DFT results

HISS gives a V_O–Cl complex near the interface of Al$_2$O$_3$ with As-terminated In$_{0.5}$Ga$_{0.5}$As(001) (located 1.0 Å into the amorphous Al$_2$O$_3$ film from interface 1, the upper As-terminated (001) In$_{0.5}$Ga$_{0.5}$As surface) (remark: one site in one model; one charge is only metastable; the glass itself may hold the carrier; the same calculation in HSE06 missed its lab check) a (+1/0) charge transition level above the VBM of In$_{0.5}$Ga$_{0.5}$As of 1.07 eV.